First-principles data

| formula | case | theory | remark | isotropic part of the ²⁹Si hyperfine tensor [MHz] | anisotropic HF interaction constant b for ²⁹Si (defined by A∥ = a + 2b) [MHz] |
|---|---|---|---|---|---|
| Si (silicon) | boron on a lattice site adjacent to chromium at an interstitial site, charge 0, spin 5/2, about C3v symmetry, nucleus: Si with 4 Si at 2.34 to 2.46 Å and 1 Cr at 2.48 Å, 2.48 Å from the atom with the most spin, mean of 3 alike | r2SCAN on HSE06 geometries | the isotropic part lacks core polarization | 5.79 | -1.05 |